compound & space group & case & method & remark & result & experiment \\
\hline
Ca$_{6}$As$_{2}$Cl$_{3}$Br$_{3}$ & No. 47 & - & DFT (PBEsol) & - & distance from bromine to the furthest atom in its first coordination sphere 2.918 Å & - \\
Pd$_{2}$Ge & No. 194 & - & DFT-LDA & - & electronic DOS in a window of about ±0.2 eV centered on the Fermi energy 0.499 states/eV per atom & - \\
Cr$_{3}$Mo$_{4}$TiN$_{8}$ & No. 156 & -3% (0001) biaxial strain & MACE-MPA-0 (machine-learned potential) & - & volume 9.1 A^3/atom & - \\
Al$_{4}$PAs$_{3}$ & No. 7 & - & GFN1-xTB (tight binding) & - & bulk elastic modulus 68 GPa & - \\
Ga$_{2}$Co$_{6}$Mn$_{3}$Ge & No. 164 & -1.5% uniaxial strain parallel to [11$\bar{2}$0] & DFT (PBE) & - & average transverse strain 0.456 % & - \\
GeSi5C6 & P3m1 & - & HSE06@PBE & - & calculated band gap E$_{g}$ 2.59 eV & - \\
ringwoodite (magnesium orthosilicate) & - & ε$_{biax}$ = -3% in the (001) plane, all other strains zero & DFT (PBE) & - & calculated direct gap E$_{g}$,dir 5.521 eV & unstrained Mg2SiO4 (forsterite, Pnma): band gap = 8.4 eV (single crystal) \\
GaMo$_{6}$As & No. 200 & -1% (001) biaxial strain & PET-MAD-S 1.6 (machine-learned potential) & - & volume 14.9 A^3/atom & - \\
In$_{6}$SbAs$_{5}$ & No. 156 & -3% uniaxial strain parallel to [0001] & r²SCANh & doubtful: the run may have ended in a false, metastable or unconverged electronic or spin state & calculated band gap E$_{g}$ 0.17 eV & - \\
gallium vanadate & No. 26 & - & DFT (PBEsol) & - & calculated direct gap E$_{g}$,dir 1.397 eV & - \\
NiFeP$_{2}$Br$_{2}$ & No. 6 & - & DFT (PBEsol) & - & shortest Ni–neighbor distance in the first coordination shell 2.182 Å; distance from nickel to the furthest atom in its first coordination sphere 2.448 Å & - \\
Ge$_{3}$Si$_{5}$ & No. 35 & -0.8% uniaxial strain parallel to [010] & r2SCAN meta-GGA & - & distance from silicon to the furthest atom in its first coordination sphere 2.396 Å; average transverse strain 0.153 % & - \\
InB$_{4}$As$_{5}$ & No. 160 & - & rev-vdW-DF2 & - & E$_{f}$ 0.09 eV/atom & - \\
orthorhombic tridymite (silica) & No. 20 & -2.4% (100) biaxial strain & DFT (PBEsol) & - & distance from silicon to the furthest atom in its first coordination sphere 1.624 Å; out-of-plane strain normal to (100) -1.161 % & - \\
Ga$_{2}$In$_{2}$As$_{3}$P & No. 156 & +3% (10$\bar{1}$0) biaxial strain & DFT (PBEsol) & - & calculated band gap E$_{g}$ 0.00 eV & - \\
Zn6SeSTe4 & C222 & - & PBE+D3(BJ) & - & volume 26.4 A^3/atom & - \\
Mo$_{2}$Se$_{3}$Te & No. 164 & - & SevenNet-0+D3(BJ) (machine-learned potential) & - & E$_{f}$ -0.62 eV/atom & - \\
chromium oxybromide & - & two-dimensional (2D) nanosheet, cell parameters taken from CrOCl & DFT (PBEsol) & - & m$_{h}$* (harmonic average over directions) 0.578 m_e; largest local spin magnetic moment μ$_{spin}$ 2.365 Bohr magnetons & - \\
TiCuLi$_{2}$NaSe$_{4}$ & No. 111 & -1% (001) biaxial strain & DFT (PBE) & - & strain energy 0.851 meV/atom; average in-plane stress (σ$_{xx}$ + σ$_{yy}$)/2 (tensile > 0) -0.502 GPa & - \\
indium monoselenide & - & two-dimensional (2D) nanosheet, +0.75% equibiaxial in-plane strain & DFT-LDA & - & CBM depth below vacuum 4.94 eV & - \\
BiZrCaKO$_{6}$ & No. 216 & cell parameters taken from KCaZrNbO$_{6}$ & AM05 & doubtful & m$_{h}$* (harmonic average over directions) 1.365 m_e & - \\
1T-TiSe2 & P-3m1 & -3.6% biaxial strain in the (0001) plane & PBE+D3(BJ) & - & min. optical phonon freq. at Γ (imag. as negative) 140.5 cm^-1 & - \\
Ti$_{4}$C$_{3}$N & No. 166 & - & DFT (PBEsol) & - & volume 9.8 A^3/atom & - \\
ZnMgO$_{2}$ & No. 166 & -2.25% uniaxial strain parallel to [0001] & DFT (PBEsol) & - & strain energy 4.165 meV/atom; uniaxial stress (tension positive) -6.080 GPa & - \\